DFT results

A Hg_{In} center in Ni3AuInBi (No. 156) (substitution level 1/6) was studied in PET-OMAD-S (machine-learned potential), where its substitution energy equals 0.49 eV.
Within DFT (PBEsol), an As_{O} center in LiNbO3-type nickel(II) titanate (substitution level 1/24) (remark: not the ground state) is found to have a net spin moment of the cell of 13 μB and a largest spin moment on one atom of 1.481 μB.
Within HSE06 hybrid DFT, Ba3In2As4 (No. 12) is found to have a calculated smallest direct gap of 0.830 eV.
Within MS1, Rb2ZrBr5Cl (No. 107) is found to have an energy of mixing from Rb2ZrBr6 and Rb2ZrCl6 in the Fm-3m structure of 1.450 meV/atom.
Within DFT (PBEsol), Fe2Co2Ni (No. 107) is found to have a formation energy of 0.03 eV per atom.
Within HSE06 hybrid DFT, the (001) surface of ScCr2Te4 (C2/m) (12.2 Å film) (remark: doubtful: this k-mesh is coarse for a metal) is found to have a work function of 5.06 eV.
Within HSE06 hybrid DFT, a (11-20)-oriented surface of Ti2VMoC4 (No. 160) (thickness t = 4.5 Å) is found to have a work function of 4.15 eV.
Within OFR2, Mo3Rh (No. 223) is found to have a density of states within about 0.4 eV of the Fermi level of 1.158 states/eV per atom.
SrAg2GaGe (I4mm) was studied in vdW-DF3-opt1, where its density of states within about 0.4 eV of the Fermi level equals 0.413 states/eV per atom.
Within r2SCAN+rVV10, IrNiCu2Ag3 (No. 8) is found to have a density of states within about 0.4 eV of the Fermi level of 0.739 states/eV per atom.
A (100)-oriented surface of PtTe5 (No. 10) (thickness t = 10.2 Å) was studied in HISS, where its work function equals 5.16 eV.
Within DFT (PBEsol), a (001)-oriented surface of tetragonal cesium pertechnetate (thickness t = 13.9 Å) is found to have an electron affinity of 3.72 eV.
A neutral Ga vacancy (site 3 of 3) in InGa6P7 (Imm2) (28-atom cell, from the pure elements) was studied in r2SCAN meta-GGA, where its formation energy equals 4.76 eV.
A (110)-oriented surface of ScHfRuCo (No. 216) (thickness t = 6.7 Å) was studied in DFT (PBEsol), where its work function equals 4.29 eV.
Within r2SCAN+rVV10, a neutral V_{Nb} center in NbCr4Ga (No. 216) (periodic cell with 24 atoms) is found to have a density of states within about 0.4 eV of the Fermi level of 0.777 states/eV per atom.
Within SevenNet-l3i5+D3(BJ) (machine-learned potential), a two-dimensional crystal of H2Cd2O3 (No. 164) (2-layer) is found to have a cleavage energy of 0.45 J/m².
Within WC, a Li_{Pd} center (5-fold site) in Ca2RhPd3Ge4 (No. 115) (doped with 16.7% lithium) is found to have a density of states within about 0.4 eV of the Fermi level of 0.449 states/eV per atom.
Within HSE06 hybrid DFT, a Fe_{Ni} center (site 2 of 4) in Pd3Ni7 (No. 187) (doped with 14.3% iron) is found to have a density of states within about 0.4 eV of the Fermi level of 0.483 states/eV per atom, a spin polarisation near the Fermi level of -50.43 %, a net spin moment of the cell of 9.633 μB and a largest spin moment on one atom of 3.392 μB.
Within BEEF-vdW, a (11-20)-oriented surface of ordered Ga0.75Al0.25P0.25Sb0.75 (No. 156) (thickness t = 10.5 Å) is found to have an electron affinity of 4.08 eV.
Within HSE06+D3, ordered YOBr0.5I0.5 (No. 99) is found to have a calculated band gap of 4.51 eV.
The (010) surface of MgBe2Se3 (Cc) (17.3 Å film) was studied in DFT-LDA, where its electron affinity equals 3.37 eV.
A neutral Ag vacancy (site 1 of 2) in AuAg4Al (Cmmm) (36-atom cell) was studied in HSEsol, where its density of states within about 0.4 eV of the Fermi level equals 0.261 states/eV per atom.
Within WC, a (311)-oriented surface of L12 Ag3In (thickness t = 5.0 Å) (remark: doubtful) is found to have a density of states within about 0.2 eV of the Fermi level of 0.279 states/eV per atom.
Within LDA+U, MnPbTeO6 (No. 149) (remark: not the ground state) is found to have a magnetic moment of 0.33 μB per atom.
Within HSE06 hybrid DFT, Mo substituting for Ge in Zr3GeO8 (I-42m) (1 in 4) is found to have a calculated gap between filled and empty levels of 3.184 eV and a net spin moment of the cell of 2 μB.
A neutral Sn-on-Ti antisite (11-fold site) in Ti6GaSn2 (P31m) (27-atom cell, from the pure elements) was studied in DFT (PBEsol), where its formation energy equals 1.47 eV.
Within HSE06 hybrid DFT, Cu2HgSiSeTe3 (No. 8) is found to have a calculated smallest direct gap of 0.815 eV.
The (100) surface of BaAg3In (I4mm) (7.5 Å film) was studied in r2SCAN meta-GGA, where its surface energy equals 0.68 J/m².
KFeMo2O8 (No. 164) was studied in DFT (PBEsol), where its volume equals 16.5 Å³ per atom.
Y4RuCu3 (No. 123) was studied in PET-OMat-S (machine-learned potential), where its bulk modulus equals 78 GPa.
Within r2SCAN meta-GGA, a neutral Sr vacancy in SrAgCuGe2 (I-4m2) (25-atom cell) is found to have a density of states within about 0.4 eV of the Fermi level of 0.387 states/eV per atom.
Within rVV10, Bi2SSeI2 (No. 6) is found to have a volume of 35.6 Å³ per atom.